DFT results

According to the learned potential PET-MAD (on structures that it relaxed and DFT didn't), cubic AlLiK2F6 (ion: Li, by: vacancy) has an activation energy for Li vacancy hopping (machine-learned force field) of 1.98 eV and a MLIP migration energy for three-dimensional vacancy-mediated Li diffusion of 1.98 eV.

According to the learned potential PET-MAD (on structures that it relaxed and DFT didn't), Li4TiS4 (space group I-42m) (ion: Li, by: vacancy) has an activation energy for Li vacancy hopping (machine-learned force field) of 0.24 eV and a MLIP migration energy for three-dimensional vacancy-mediated Li diffusion of 0.36 eV.

According to the learned potential PET-OMat (on structures that it relaxed and DFT didn't), NiLiF3 (space group Pnma, #62) (ion: Li, by: vacancy) has an activation energy for Li vacancy hopping (machine-learned force field) of 1.00 eV and a MLIP migration energy for three-dimensional vacancy-mediated Li diffusion of 1.13 eV.